First-principles data

## GeMe4 adsorbed on α-cristobalite SiO2(101) with 4.9 single silanols per nm², coverage 0.61 per nm², intact
rev-vdW-DF2//r2SCAN+rVV10 results
remark: the same calculation in r2SCAN+rVV10 missed its lab check
E_ads (negative for stable adsorption): -0.38 eV